Computed values

| Compound | Space group | System | Theory | Remark | Result |
|---|---|---|---|---|---|
| m-ZrO₂ | - | Sr_{Zr}-Nb_{Zr}, charge -2, spin 1/2, about C1 symmetry, nucleus: O with 1 Nb at 2.04 Å and 2 Zr at 2.08 to 2.14 Å, 2.04 Å from the atom with the most spin | HSE06 | - | isotropic ¹⁷O hyperfine constant A_iso 3.30 MHz; anisotropic part b of the ¹⁷O hyperfine interaction (A∥ = a_iso + 2b) -3.62 MHz; quadrupolar coupling constant χ of oxygen-17 -1.69 MHz; quadrupole asymmetry parameter 0.88; ∫(ρ↑ − ρ↓) dV over the atom's Voronoi cell 0.033 electrons; p-orbital spin population in the atom's PAW sphere 0.005 electrons |
| surface reaction CH₂* + O* ⟶ CH* + OH* on the Rh(100) slab | - | - | r2SCAN+rVV10//rev-vdW-DF2 | the same calculation in rev-vdW-DF2 missed its lab check | E_a relative to separately adsorbed reactants 1.00 eV |
| α-Al₂O₃ | R3̄c | vanadium atom occupying an Al lattice site, net spin moment: 2 μB for charge 0, 3 μB for charge -1 | r2SCAN | such values missed their lab check | energy released on relaxing charge state 0 from the equilibrium geometry of charge state -1 to its own 1.12 eV; Huang–Rhys factor S for relaxation in charge state 0 from the geometry of charge state -1 12; effective phonon energy ħΩ in charge state 0, along the 0/-1 configuration coordinate 84 meV; energy released on relaxing charge state -1 from the equilibrium geometry of charge state 0 to its own 1.12 eV; Huang–Rhys factor S for relaxation in charge state -1 from the geometry of charge state 0 13; effective phonon energy ħΩ in charge state -1, along the 0/-1 configuration coordinate 82 meV |
| MoI₄(ads) → MoI₃(ads) + I(ads) on Mo(110) at an O precoverage of 10.7 nm⁻² | - | simulation cell of 1.12 nm² in the surface plane | rev-vdW-DF2 | this method missed its lab check on clean surfaces' barriers; the layer has a lower arrangement that the search missed; the saddle has no imaginary mode on a rigid slab; the layer rearranges into a higher form than its reference, and a lower one may exist | saddle-point energy with respect to the gaseous reactant -2.60 eV |
| amorphous InGaZnO_x (In/Ga/Zn molar ratio 1/4/1) | - | O atom (bonded to 2 Ga and 1 Zn; 3.65 Å from the defect) at interstitial H (charge +1; as a hydroxyl; nearest metals Ga at 2.4 Å, Zn at 2.5 Å, In at 2.6 Å, In at 2.8 Å and Zn at 3.4 Å) | r2SCAN | such values missed their lab check; a learned potential made the glass | C_Q(¹⁷O) 5.80 MHz; η (EFG) 0.35 |
| β-phase Ga2O3 (C2/m) doped on Ga sites to Pb/(Pb + Ga) = 1.67 at.% (6.3×10²⁰ Pb atoms/cm³) | - | periodic neutral impurity centers of C1h symmetry, 6 O in the first coordination shell, pristine r2SCAN lattice vectors, non-SOC calculation | TASK on r2SCAN geometries | not checked against measurements; another form is close in energy, and other methods may prefer it; one dopant per cell can't show mixed charge states | ratio of free-carrier concentration in the host bands to dopant concentration 0.00 |
| amorphous Ga-Zn oxide (Ga:Zn = 5:1) | - | Ga atom (bonded to 5 O at 1.79 to 2.28 Å), defect-free, quenched sample 5 | LAK on r2SCAN geometries | such values missed their lab check; a learned potential made the glass | C_Q(⁷¹Ga) -19.1 MHz |
| N vacancy near the interface of SiO2 on Si3N4 (model 2) | - | 3-coordinated site (all Si) in amorphous Si₃N₄, 2.2 Å away from interface 2 | HISS | one site in one model; not converged with the cell's size; the same calculation in HSE06 missed its lab check | defect level (+3/+1) above E_V of a-Si₃N₄ 1.85 eV |
| amorphous SiO₂ with 4.1 OH/nm² | - | band of the bend of CH bonded to two C and Hf (mixed with the C-C stretch of CH bonded to two C and Hf; antisymmetric deformation of CH3 bonded to N; the highest in wavenumber of 6 such; 3 modes per cell) at the reacting site before the step O-H* + (O)2Hf(C5H5)(NMe2)* → (O)3Hf(C5H5)* + HNMe2 (earlier: HfCp(NMe2)3 binds at O-H and loses NMe2 as HNMe2, then the grafted group loses NMe2 as HNMe2 to another O-H), lateral cell size 1.5 nm² | r2SCAN+rVV10 | such values missed their lab check in r2SCAN+rVV10; one small patch, and a learned potential made the glass | minimum harmonic wavenumber among the band's modes 1460 cm-1; highest harmonic normal-mode frequency within the band 1467 cm-1 |
| surface reaction Pt(CH₃)₂(CO)₂* + O* ⟶ Pt(CH₂)(CH₃)(CO)₂* + OH* on the Pt(111) slab | - | - | harmonic transition-state theory on optB88-vdW//rev-vdW-DF2 | the same calculation in rev-vdW-DF2 missed its lab check on barriers; a bond is so stretched that an adsorbate may be little more than its pieces; a ligand is bound by another atom than usual | log10(k_rev/s⁻¹) at 300 °C, per site at unit coverages -0.8 |
| bixbyite Y₂O₃ | - | Oᵢ-Si_{Y}, ground-state configuration in each charge state | r2SCAN | the pair may not be bound; not checked against measurements | trace of the relaxation volume tensor for q = -3, E_F at the VBM 10.0 Å³; relaxation volume ΔV_rel of the -3 charge state, Fermi energy at the conduction band edge -3.1 Å³; (dE_f/dε_∥)_min over orientations, (001) biaxial strain, tension positive, q = -3, E_F = E_VBM -159 meV/%; max. slope of formation energy vs. (001) biaxial tensile strain across orientational variants of the defect, q = -3, E_F = VBM -53 meV/%; strain sensitivity of the defect formation energy under [110] uniaxial tensile stress, signed minimum over orientations (q = -3, Fermi level at VBM) -113 meV/%; formation energy change per unit tensile strain under [110] uniaxial stress, highest value over orientations, q = -3, E_F at the valence band maximum 31 meV/% |
| amorphous Ga-Zn-O with Ga:Zn = 1:1 | - | O atom (neighbours Ga at 1.86 Å (which has 4 O), Ga at 1.86 Å (4 O), Ga at 1.89 Å (4 O)), quenched structure 1, no defects, broadening of 1 eV, energy axis shifted so the ZnO peak matches experiment | r2SCAN with half a core hole | not checked against measurements; a learned potential made the glass | O K-edge absorption cross section at the 1st of 2 peaks 1.39 Mb; O K-edge absorption cross section at the 2nd of 2 peaks 0.53 Mb |
| amorphous InGaZnO_x (In/Ga/Zn molar ratio 1/2/1) | - | mean spectrum of 8 random O atoms, quenched structure 8, no defects, broadening of 1 eV, energy axis shifted so the ZnO peak matches experiment | r2SCAN with a full core hole | such values missed their lab check; a learned potential made the glass | X-ray absorption onset E_onset at the O K edge (0.25 Mb criterion) 532.23 eV; centre of gravity of the oxygen K-edge X-ray absorption spectrum over 528–548 eV 538.63 eV; E_peak of the O K-edge absorption (single peak) 534.4 eV |
| reaction Al(N(CH3)2)3* → Al(N(CH3)2)2* + N(CH3)2* on Al-terminated θ-CuAl2(001) precovered with 3.3 (Cp) per nm² | - | simulation cell of 1.83 nm² in the surface plane | RPBE//rev-vdW-DF2 | the surface itself rearranges; the layer rearranges into a higher form than its reference, and a lower one may exist; the search may have missed a lower arrangement of the layer | saddle-point energy with respect to the gaseous reactant 2.92 eV |
| gaseous Fe(iPr-amd)2⁻ | - | quartet, anion of: bis(N,N'-diisopropylacetamidinato)iron | ωB97X-D3(BJ) | more diffuse functions might bind the anion more; the ion is at best metastable | zero point energy (ZPE) 13.228 eV |
| reaction MoCl₅* + H* → MoCl₄* + HCl* on Mo/Si-terminated tetragonal MoSi₂(110) | - | - | rev-vdW-DF2 | this method missed its lab check; the saddle is only one stage's, and another may be higher; DFT didn't follow the whole path | E_a relative to separately adsorbed reactants 1.97 eV |